Computed values

We ran optB88-vdW//rev-vdW-DF2 on splitting of Mo(PF2)2(PF3)* into co-products Mo(PF2)2* and PF3* on the (110) face of molybdenum (remark: the same calculation in rev-vdW-DF2 missed its lab check; a ligand is bound by another atom than usual; the saddle is mainly another motion than the bond's breaking; a reactant or product has no intact minimum; further bonds break past the saddle) and found that its E_TS − E_IS, with the adsorbed reactant as initial state is 0.07 eV.

When the etch step (*O)3SiCl + HCl(g) + H2O(g) → (*O)2SiCl2 + *OH + H2O(g) (HCl breaking the Si-O back bond, with H2O as the proton's relay) on amorphous SiO2 with 4.1 OH per nm² (at the Si that starts bonded to O at 1.60, O at 1.62, O at 1.64 and Cl at 2.04 Å, whose 1.64 Å bond breaks, 1.45 nm² cell) is calculated with rev-vdW-DF2//r²SCAN+rVV10 (remark: r2SCAN+rVV10 missed its lab check on barriers; one patch of a glass that a learned potential made; one site of one small amorphous model; the reference surface relaxed to a lower form; the surface is metastable, as it has a lower form), the activation energy from the adsorbed state is 1.03 eV, the energy of the transition state with respect to the infinitely separated reactants is -0.01 eV and the activation energy of the reverse reaction starting from the adsorbed products is 1.65 eV.